Calculated properties

When MgZn2WN4 in I-42m is calculated with SOGGA11, the ΔHf is -0.28 eV/atom.

When cubic hafnium(IV) nitride in I4̄3d is calculated with r2SCAN meta-GGA, the a is 6.684 Å, the calculated density is 13.16 g cm⁻³, the mean NN distance is 2.187 Å and the shortest distance between hafnium and a neighbouring atom is 2.187 Å. When it is measured, a = 6.701 Å (Th3P4 type) and the density is 13.06 g/cm³ (cubic (c-Hf3N4)).

When Hf₂WPd in Cmmm is calculated with SOGGA, the volume per atom is 17.6 Å³/atom.

We ran DFT-LDA on MgCdSi₂P₄ in I4̄ and found that its K0 is 84 GPa.

We ran SOGGA11 on CaAlAsO in P6₃mc and found that its lowest optical phonon frequency at Γ (imaginary shown as negative) is 75.03 cm^-1.

We ran r2SCAN meta-GGA on BaInSb in Cmc2₁ (remark: doubtful) and found that its ε∞ (isotropic average) is 12.93 and its n_avg (long-wavelength limit, mean over directions) is 3.596.

When Rb₃NaI₈ in Cm is calculated with DFT (PBEsol) (remark: without LO-TO splitting), the ω_max(Γ) is 156 cm^-1.

When Hf₂RuCu in Fm3̄m (+1.6% strain along the [110] axis, no transverse cell relaxation) is calculated with r²SCAN+SOC, the average DOS within approximately ±0.2 eV of the Fermi level is 0.668 states/eV per atom, the ⟨vF⟩ is 3.583 10⁵ m/s, the strain energy is 3.383 meV atom⁻¹ and the uniaxial stress (tension positive) is 3.885 GPa.